[r2SCAN] Ga7AlAs8 (space group F-43m, #216), Ga-site Sb, an ordered alloy, on the 4a site with 4 As neighbours at a mean 2.46 Å: Bader charge of the Sb atom in charge state +2 = 0.58 e, Bader charge of the Sb atom in charge state +1 = 0.58 e, Bader charge of the Sb atom in charge state 0 = 0.58 e